{"formula": "Ba-Ag-Al compound BaAg₂Al", "sg": "P6₃/mmc", "xc": "HISS", "N(E) within ~0.4 eV of E_F [states/eV per atom]": 0.453}
{"formula": "Mg-Y-Rh-Zn compound Mg₃Y₃Rh₂Zn", "sg": "P31m", "case": "Hf at the Y position, substituted fraction x = 1/9", "xc": "r2SCAN+SOC", "N(E) within ~0.4 eV of E_F [states/eV per atom]": 0.630}
{"formula": "body-centered cubic W", "xc": "PBEsol", "N(E) within ~0.4 eV of E_F [states/eV per atom]": 0.539}
{"formula": "IrRhCuSi", "sg": "F-43m", "case": "Mn substituting for Cu, 1 in 8", "xc": "r2SCAN", "substitution energy [eV]": -0.77}
{"formula": "ordered PbSe₀.₅Te₀.₅(1 0 1) surface", "sg": "I4₁/amd", "case": "11.2 Å thick", "xc": "LAK", "surface energy [J m-2]": 0.21}
{"formula": "β-Mn₃Al₉Si", "case": "Ga at the Al position (13-fold site), substituted fraction x = 1/18", "xc": "r2SCAN", "a [Å]": 7.460, "lattice constant c [Å]": 7.700, "mean distance between the dopant and its 13 nearest neighbours [Å]": 2.809, "change in cell volume per atom [%]": 0.068}
{"formula": "LiIO₃", "sg": "P3", "case": "neutral missing I atom, relative to the pure elements, supercell of 30 atoms", "xc": "PBEsol", "ΔE_f [eV]": 6.65}
{"formula": "LaYAsSb", "sg": "R3m", "xc": "PBEsol", "ΔH_f [eV/atom]": -1.38}
{"formula": "Ag2CdSiSeTe3", "sg": "Cm", "case": "(010) surface, 8.8 Å film", "xc": "PBEsol", "calculated E_g^dir [eV]": 1.021}
{"formula": "Ca-Cu-Al compound CaCu₂Al", "sg": "R-3m", "case": "(11-20) surface plane, 12.6 Å thick", "xc": "PBEsol", "E_vac − E_F [eV]": 4.06}
{"formula": "ordered Hf₁.₅Zr₀.₅N", "sg": "C2/m", "case": "F at the N position (next to 4 Hf and 2 Zr), substituted fraction x = 1/12", "xc": "r2SCAN", "N(E) within ~0.4 eV of E_F [states/eV per atom]": 0.578}
{"formula": "SrMgS₂O₈", "sg": "R-3", "xc": "DSH", "calculated maximum gap around the Fermi energy [eV]": 10.71, "calculated E_gap (HOMO-LUMO) [eV]": 10.71}
{"formula": "PbZr₃O₇ (lead zirconium oxide)", "sg": "P2₁/m", "case": "P at the O position (site 6 of 7), substituted fraction x = 1/28", "xc": "BLYP", "remark": "doubtful: it includes the strain energy of another functional's geometry", "substitution energy [eV]": 7.74}
{"formula": "Pd3AuSn", "case": "(001) film, about 9 Å thick (on the ordered crystal's own axes), with Sb for the outermost Sn", "xc": "r2SCAN", "N(E) within ~0.2 eV of E_F [states/eV per atom]": 0.471}
{"formula": "Na2ThP2", "sg": "P-3m1", "case": "(10-11) surface, 10.1 Å film", "xc": "HSE06", "electron affinity [eV]": 1.97}
{"formula": "Ca-Pd-Zn compound CaPd₂Zn₂", "sg": "I4/mmm", "case": "(1 0 0) surface plane, 4.1 Å thick", "xc": "r2SCAN", "surface energy [J m-2]": 1.06}
{"formula": "CaAg2C2O6", "sg": "R-3", "case": "Pb substituting for Ag, 1 in 8", "xc": "HLE17", "total magnetic moment per cell [Bohr magnetons]": 1, "highest spin moment of any atom [Bohr magnetons]": 0.199}
{"formula": "Fe-Al compound Fe₃Al₂", "sg": "Fdd2", "xc": "LDA", "N(E) within ~0.2 eV of E_F [states/eV per atom]": 0.755, "DOS spin polarization near E_F [%]": -41.06, "highest spin moment of any atom [Bohr magnetons]": 2.210}
{"formula": "Ru-Ni-Zn compound RuNi₆Zn", "sg": "P4/mmm", "case": "neutral missing Zn atom, relative to the pure elements, supercell of 32 atoms", "xc": "r2SCAN", "remark": "doubtful: the cells may be in different spin or electronic states, so their differences needn't come from the stated change", "ΔE_f [eV]": 0.55}
{"formula": "Ag₅Se₂S(1 0 0) surface", "sg": "Imm2", "case": "6.6 Å thick", "xc": "r2SCAN", "remark": "doubtful: the cells may differ in a second way, such as a distortion that only some of them made, so their differences needn't come from the stated change", "E_vac − E_F [eV]": 5.61}
{"formula": "VSn₃SSe₇", "sg": "Cm", "case": "2D slab, number of layers: 1", "xc": "r2SCAN+D3(BJ)", "magnetic moment per atom [μB per atom]": 0.07}
{"formula": "Ag-Cu compound Ag₈Cu", "sg": "P-1", "xc": "PET-MAD-S 1.6 (machine-learned potential)", "remark": "without LO-TO splitting", "maximum zone-center phonon frequency (no LO-TO splitting) [1/cm]": 162}
{"formula": "Ga₆Al₂N₃As₅", "sg": "P1", "case": "C at the N position (site 2 of 3), substituted fraction x = 1/6", "xc": "SevenNet-0 (machine-learned potential)", "substitution energy [eV]": 1.69}
{"formula": "Ca-In-Sn compound Ca₃In₃Sn₂", "sg": "Cmcm", "case": "(0 1 0) surface plane, 11.6 Å thick", "xc": "r2SCAN", "surface energy [J m-2]": 0.46}
{"formula": "GaAl3P2Sb2", "sg": "Cm", "case": "(010) surface, 8.2 Å film", "xc": "HSE06", "average nearest-neighbor distance [Å]": 2.419, "vertical distance between the film's topmost and bottommost nuclei [Å]": 6.991, "minimum interatomic distance [Å]": 2.315}
{"formula": "Ni-Au-Sn compound NiAuSn₃", "sg": "P2₁/c", "case": "(1 0 0) surface plane, 13.1 Å thick", "xc": "LDA", "remark": "doubtful: it includes the strain energy of another functional's geometry", "surface energy [J m-2]": 0.75}
{"formula": "ringwoodite (Mg₂SiO₄)", "case": "In at the Mg position, substituted fraction x = 1/16", "xc": "r2SCAN+rVV10", "total magnetic moment per cell [Bohr magnetons]": 0.989, "highest spin moment of any atom [Bohr magnetons]": 0.220}
{"formula": "Ti-Cu-Al compound Ti₂Cu₃Al", "sg": "Cmmm", "xc": "PET-OMat-S (machine-learned potential)", "compression modulus [GPa]": 122}
{"formula": "La2AgCu", "case": "(110) film, about 8 Å thick, with Li for the outermost Ag", "xc": "optB88-vdW", "calculated band gap E_g [eV]": 0.00}
{"formula": "Tl₄ZrTe₄ (thallium zirconium telluride)", "sg": "C2/m", "case": "(1 1 0) surface plane, 12.1 Å thick", "xc": "HSE06", "calculated band gap E_g [eV]": 1.33}
{"formula": "zircon-type YVO₄", "case": "Pt at the vanadium position, 25% Pt substitution", "xc": "r2SCAN", "a [Å]": 7.132, "lattice constant c [Å]": 6.446, "mean distance between the dopant and its 4 nearest neighbours [Å]": 1.874, "change in cell volume per atom [%]": 2.417}
{"formula": "Co₅RuGe₂Si", "sg": "Amm2", "xc": "r2SCAN", "density [g/cc]": 8.783, "average nearest-neighbor distance [Å]": 2.364, "a [Å]": 2.810, "b [Å]": 11.61, "lattice constant c [Å]": 6.599, "average nearest-neighbor distance around Ru (CN = 12) [Å]": 2.650}